Computed values

Formula  Space group  System  Method  Remark  no. of unpaired electrons for defect charge -1  no. of unpaired electrons for defect charge -2
BaP8  P-1  Ba vacancy  r²SCAN with HSE06 band edges  further charges may be stable  1  0.00